Computed values

Calculations on SrAu₂GeS₂Se₂ (P1, #1) with DFT-PBEsol (remark: doubtful: it relaxed to a cell whose proportions differ from the given one's by over 8%) yield a direction-averaged hole mass m_h (harmonic mean) of 0.537 m_e and an E − E(C2 ordering) of -5.642 meV/atom.
Calculations on Hf₂Ir₂Co₂InGa (P4̄m2, #115) (biaxially strained by +2% in the (001) plane) with DFT-r2SCAN yield a mean atomic volume of 15.9 Å^3/atom.
Calculations on ThRhSb (F4̄3m, #216) with MACE-MPA-0 (machine-learned potential) yield a formation energy of -1.07 eV per atom.
Calculations on W₂RuPd₂Si₄ (P3m1, #156) (cell parameters taken from W₂RuNi₂Si₄) with DFT-HSE06 yield a calculated E_g of 0.00 eV.